With r2SCAN with a full core hole, we obtain for an O atom (of a hydroxyl; neighbours Zn at 2.00 Å (which has 4 O), Zn at 2.06 Å (4 O), Zn at 2.11 Å (4 O); H at 0.987 Å; 0.99 Å from the defect) at interstitial H (charge +1; as a hydroxyl; nearest metals Zn at 2.4 Å, Zn at 2.4 Å, Zn at 2.7 Å, In at 2.8 Å and Ga at 2.9 Å) in a-InGaZnO4 (low density, 5.24 g/cc) (1 eV broadening applied, energy calibrant: measured ZnO peak) (remark: not checked against measurements; a learned potential made the glass; includes a lasting rearrangement of the glass) an O K-edge absorption intensity at the top of peak 1 of 3 (as a cross section) of 1.19 Mb, a maximum cross-section σ_max of O K-edge absorption peak 2 of 3 of 1.27 Mb and a peak absorption cross section σ_peak at the oxygen K edge (3rd peak out of 3) of 0.35 Mb.
With r2SCAN with a full core hole, we obtain for an O atom (neighbours Ga at 1.82 Å (which has 4 O), In at 2.11 Å (5 O), In at 2.12 Å (6 O); 2.75 Å from the defect) at an O vacancy (charge +2; the missing O was bonded to 1 In and 2 Ga; nearest metals In at 2.2 Å, Ga at 2.4 Å, Ga at 3.2 Å, In at 3.7 Å and Ga at 3.8 Å) in amorphous indium gallium zinc oxide with an atomic ratio of In:Ga:Zn = 3:2:1 (1 eV broadening applied, energy calibrant: measured ZnO peak) (remark: not checked against measurements; a learned potential made the glass) an O K-edge absorption intensity at the top of peak 1 of 4 (as a cross section) of 1.25 Mb, a maximum cross-section σ_max of O K-edge absorption peak 2 of 4 of 0.87 Mb, a peak absorption cross section σ_peak at the oxygen K edge (3rd peak out of 4) of 0.61 Mb and an O K-edge absorption cross section at the 4th of 4 peaks of 0.40 Mb.
Calculations on an O atom (neighbours Ga at 1.86 Å (which has 4 O), Ga at 1.88 Å (4 O), In at 2.10 Å (6 O); 2.23 Å from the defect) at an O vacancy (charge 0; the missing O was bonded to 3 In and 1 Ga; nearest metals In at 1.7 Å, Ga at 2.1 Å, In at 2.3 Å, In at 2.4 Å and Ga at 3.0 Å) in a-InGaO (In:Ga = 1:2) (1 eV broadening applied, energy calibrant: measured ZnO peak) with r2SCAN with a full core hole (remark: not checked against measurements; a learned potential made the glass) yield an O K-edge absorption intensity at the top of peak 1 of 3 (as a cross section) of 1.00 Mb, a maximum cross-section σ_max of O K-edge absorption peak 2 of 3 of 0.93 Mb and a peak absorption cross section σ_peak at the oxygen K edge (3rd peak out of 3) of 0.42 Mb.
With r2SCAN with half a core hole, we obtain for an O atom (neighbours Zn at 1.97 Å (which has 4 O), Zn at 2.00 Å (5 O), Ga at 2.06 Å (5 O), In at 2.25 Å (5 O)) in amorphous indium gallium zinc oxide with an atomic ratio of In:Ga:Zn = 1:4:1 (no defects, quench no. 6, restructured to lower energy, spectral broadening 1 eV, energy calibration based on the experimental peak position of ZnO) (remark: not checked against measurements; a learned potential made the glass) an O K-edge absorption intensity at the top of peak 1 of 4 (as a cross section) of 1.08 Mb, a maximum cross-section σ_max of O K-edge absorption peak 2 of 4 of 1.24 Mb, a peak absorption cross section σ_peak at the oxygen K edge (3rd peak out of 4) of 0.95 Mb and an O K-edge absorption cross section at the 4th of 4 peaks of 0.94 Mb.